Simulation summary

C vacancy near the SiO2/4H-SiC(1-100) interface, 1-O, 3-Si bonded site in 4H-SiC, 0.2 Å from interface 2 | HISS (remark: one site in one model; shallow levels aren't counted; the defect moves or rebonds away from this site; includes a wider rearrangement of the stack) | stable charge with the Fermi level at the VBM of 4H-SiC 2 e | stable charge with the Fermi level at the CBM of 4H-SiC 0.00 e